Calculated properties

formula	space group	case	theory	remark	result
capacitor at V = 0 (film: wurtzite Al0.86B0.14N (0001), both electrodes: CoSi2 (111) with Si termination)	-	8 cation planes thick, ordered alloy with zigzag chains of the rarer cation, fluorite-type CoSi2 strained to fit the film, abrupt single-domain model	RPBE on r2SCAN+rVV10 geometries	not checked against measurements; the electrode is strained by up to 7.1%; an electrode reconstructed	out-of-plane internal field E_int in the film (positive if parallel to the polarization) 1.6 MV/cm
the aqueous cleavage of the Si-Si bond of SiF3-SiF3 (a cluster model of silicon) by water	-	3 further explicit waters, in pure water, associative path	ωB97M-V/C-PCM//B3LYP-D4	this method missed its lab check	relative free energy ΔG of the bond-cleaved intermediate Int3 bearing a new group on the centre at 25 °C (separated reactants taken as zero) 27.6 kJ/mol; free energy of the product complex with respect to the isolated reactants at 25 °C -109.3 kJ/mol
Ni3Si	Pm-3m	Ag migration by the vacancy mechanism, on Ni's site, paired with a vacancy of Ni	PBEsol on r2SCAN geometries	the same calculation in r2SCAN missed its lab check; an upper bound	Q at fixed vacancy concentration 0.92 eV
diamond-cubic Ge	Fd-3m	C on Ge's site next to N on Ge's site, net spin 1 μB at charge 0 and 0 μB at charge -1	DD-r2SCAN	-	offset ΔQ of the potential energy curve minima for charge states 0 and -1 1.52 amu^½ Å; max. atomic displacement, 0/-1 0.12 Å
baddeleyite (ZrO2)	-	Si–Ga defect pair (Si_Zr–Ga_Zr), charge 0, spin 1/2, about C1 symmetry, nucleus: Zr with 7 O at 2.04 to 2.36 Å, 2.16 Å from the atom with the most spin	HSE06	a lower, rearranged state exists; the isotropic part is numerically unsure by about 3 MHz; the isotropic part lacks core polarization	⁹¹Zr principal hyperfine coupling constant of smallest magnitude 7.28 MHz; zirconium-91 principal hyperfine coupling (intermediate in magnitude) 8.34 MHz; zirconium-91 principal hyperfine coupling (largest in magnitude) 9.04 MHz
cubic In2O3	-	vacancy–Sn defect pair (Vac_In–Sn_In), on the In site with 6 O neighbours at a mean 2.18 Å and the In site with 6 O neighbours at a mean 2.19 Å, net spin 1 μB at charge -1 and 0 μB at charge -2, in a metastable form at charge -2	HSE06	one charge is never the lowest (negative U); such barriers missed their lab check, and real ones can be far lower	classical barrier to electron trapping by the defect in charge state -1, from configuration-coordinate curves 0.00 eV; ΔEb for e⁻ capture (Marcus), initial charge state -1 0.00 eV
amorphous Ga-Zn oxide (Ga:Zn = 2:1)	-	Ga atom (neighbours O at 1.80, 1.80 and 1.92 Å; nearest metal Ga at 2.80 Å; 1.65 Å from the defect) with the most spin in its sphere at an O vacancy with one H 3.6 Å away (charge 0; as H on metal; the missing O was bonded to 2 Ga and 1 Zn; the metals nearest to the vacant site are Ga at 1.6 Å, Ga at 1.8 Å, Zn at 2.1 Å, Ga at 3.2 Å and Ga at 3.3 Å)	r2SCAN	not checked against measurements; a learned potential made the glass; this method's Ga and In couplings were 30 to 70% too small in two measured radicals; the isotropic part lacks core polarization; this form is never the stable one in HSE06	A_iso(⁶⁹Ga) 1029 MHz; principal ⁶⁹Ga hyperfine coupling constant of smallest magnitude 964 MHz; intermediate-magnitude principal value of the ⁶⁹Ga hyperfine tensor 966 MHz; principal value of A(⁶⁹Ga) with the largest magnitude 1158 MHz
interstitial H at the (101) twin boundary in monoclinic HfO2	-	charge +1, one solute atom per 0.82 nm²	DD-PBE0	not checked against measurements; no finite-size charge correction	most negative segregation energy from an interstitial site in bulk HfO2 (negative if segregation is favoured) -0.17 eV